{"formula": "Cs7Li2Si2O8", "sg": "P-1", "case": "(2 1 0)-oriented surface", "xc": "DFT-PBE", "remark": "perhaps lowered by a distortion", "surface energy σ [J m⁻²]": 0.09}
{"formula": "LaPaO4", "sg": "P4/mmm", "case": "(1 0 0)-oriented surface", "xc": "r²SCAN+rVV10", "surface energy σ [J m⁻²]": 1.13}
{"formula": "Li2Cu3Ge", "sg": "R-3m", "case": "(0001)-oriented surface, alternative termination", "xc": "DFT-r2SCAN", "surface energy σ [J m⁻²]": 0.98}
{"formula": "Rb2Pt3Tl5", "sg": "Fmmm", "case": "(0 0 1)-oriented surface", "xc": "DFT-r2SCAN", "surface energy σ [J m⁻²]": 0.07}
{"formula": "LuAuSi", "sg": "P-6m2", "case": "(10-12)-oriented surface", "xc": "r²SCAN+rVV10", "surface energy σ [J m⁻²]": 1.52}
{"formula": "SmPtP", "sg": "P-6m2", "case": "(10-11)-oriented surface", "xc": "DFT-r2SCAN", "surface energy σ [J m⁻²]": 1.17}
{"formula": "YbScAu2", "sg": "Fm-3m", "case": "(1 0 0)-oriented surface", "xc": "r²SCAN+rVV10", "surface energy σ [J m⁻²]": 1.48}
{"formula": "CaLa2TiO6", "sg": "R-3", "case": "(10-14)-oriented surface", "xc": "DFT-r2SCAN", "surface energy σ [J m⁻²]": 0.91}
{"formula": "SrCaPt", "sg": "F-43m", "case": "(3 3 1)-oriented surface", "xc": "r²SCAN+rVV10", "surface energy σ [J m⁻²]": 0.73}
{"formula": "Y2IrSn", "sg": "Fm-3m", "case": "(331) surface", "xc": "r²SCAN+rVV10", "surface energy σ [J m⁻²]": 0.88}
{"formula": "MnGa4", "sg": "Im-3m", "case": "(110) surface, another cut", "xc": "DFT-r2SCAN", "surface energy σ [J m⁻²]": 1.34}
{"formula": "gamma′-WCo3", "case": "(1 1 0)-oriented surface", "xc": "DFT-PBE", "surface energy σ [J m⁻²]": 3.13}
{"formula": "Li2Ir", "sg": "P6/mmm", "case": "(21-30)-oriented surface", "xc": "DFT-PBE", "surface energy σ [J m⁻²]": 1.01}
{"formula": "OsGa2", "sg": "Fddd", "case": "(1 0 1)-oriented surface", "xc": "r²SCAN+rVV10", "surface energy σ [J m⁻²]": 2.15}
{"formula": "LaAu", "sg": "Pm-3m", "case": "(1 0 0)-oriented surface", "xc": "DFT-PBE", "remark": "perhaps lowered by a distortion", "surface energy σ [J m⁻²]": 0.94}
{"formula": "LaMgSi", "sg": "Pnma", "case": "(0 0 1)-oriented surface", "xc": "DFT-r2SCAN", "surface energy σ [J m⁻²]": 0.95}